Simulation summary

| compound | system | method | remark | result |
|---|---|---|---|---|
| isolated system of one neutral chromium atom and one neutral xenon atom | lowest electronic state found, relative to the separate atoms | scalar-relativistic r²SCAN | not checked against measurements | interaction energy (0.3 Å apart) 8156.0 eV; interaction energy (0.35 Å apart) 5519.0 eV; interaction energy (0.4 Å apart) 3887.8 eV; interaction energy (0.45 Å apart) 2814.3 eV; interaction energy (0.5 Å apart) 2044.4 eV; interaction energy (0.6 Å apart) 1109.2 eV |
| isolated system of one neutral neon atom and one neutral gallium atom | lowest electronic state found, relative to the separate atoms | scalar-relativistic r²SCAN | not checked against measurements | interaction energy (0.45 Å apart) 842.1 eV; interaction energy (0.5 Å apart) 617.9 eV; interaction energy (0.6 Å apart) 354.5 eV; interaction energy (0.7 Å apart) 217.4 eV; interaction energy (0.8 Å apart) 134.3 eV; interaction energy (0.9 Å apart) 80.88 eV |
| isolated system of one neutral oxygen atom and one neutral tellurium atom | lowest electronic state found, relative to the separate atoms | scalar-relativistic MP2 | not checked against measurements | interaction energy (0.5 Å apart) 848.6 eV; interaction energy (0.6 Å apart) 477.8 eV; interaction energy (0.7 Å apart) 284.0 eV; interaction energy (0.8 Å apart) 177.4 eV; interaction energy (0.9 Å apart) 113.0 eV; interaction energy (1 Å apart) 68.42 eV |
| an isolated pair of neutral Kr and Rh atoms | lowest electronic state found, relative to the separate atoms | scalar-relativistic LDA | not checked against measurements | interaction energy (2.2 Å apart) -0.627 eV; interaction energy (2.4 Å apart) -0.803 eV; interaction energy (2.6 Å apart) -0.686 eV; interaction energy (2.8 Å apart) -0.511 eV; interaction energy (3 Å apart) -0.369 eV |
| isolated system of one neutral chromium atom and one neutral rhodium atom | lowest electronic state found, relative to the separate atoms | scalar-relativistic LDA | not checked against measurements | interaction energy (1.2 Å apart) 32.67 eV; interaction energy (1.3 Å apart) 16.86 eV; interaction energy (1.4 Å apart) 7.523 eV; interaction energy (1.5 Å apart) 2.165 eV; interaction energy (1.6 Å apart) -0.857 eV; interaction energy (1.8 Å apart) -3.551 eV |
| isolated system of one neutral strontium atom and one neutral osmium atom | lowest electronic state found, relative to the separate atoms | scalar-relativistic ωB97M-V | not checked against measurements | interaction energy (0.8 Å apart) 609.0 eV; interaction energy (0.9 Å apart) 370.7 eV; interaction energy (1 Å apart) 227.4 eV |
| an isolated pair of neutral O and Y atoms | lowest electronic state found, relative to the separate atoms | scalar-relativistic ωB97M-V | not checked against measurements | interaction energy (1 Å apart) 38.59 eV; interaction energy (1.1 Å apart) 20.05 eV; interaction energy (1.2 Å apart) 8.944 eV; interaction energy (1.3 Å apart) 2.079 eV; interaction energy (1.4 Å apart) -2.218 eV; interaction energy (1.5 Å apart) -4.835 eV |
| isolated system of one neutral manganese atom and one neutral germanium atom | lowest electronic state found, relative to the separate atoms | scalar-relativistic MP2 | not checked against measurements | interaction energy (1.8 Å apart) 2.524 eV; interaction energy (2 Å apart) 0.219 eV; interaction energy (2.2 Å apart) -0.778 eV |